crystal & symmetry & theory & one-dimensional root-mean-square displacement of sulfur at 0 K [pm] & one-dimensional root-mean-square displacement of sulfur at 300 K [pm] & one-dimensional root-mean-square displacement of selenium at 0 K [pm] & one-dimensional root-mean-square displacement of selenium at 300 K [pm] & one-dimensional root-mean-square displacement of molybdenum at 0 K [pm] & one-dimensional root-mean-square displacement of molybdenum at 300 K [pm] \\
\hline
trigonal ordered MoSe0.5S1.5 & P3m1, trigonal & DFT-r2SCAN & 4.5 & 7.4 & 3.6 & 7.3 & 3.1 & 6.4 \\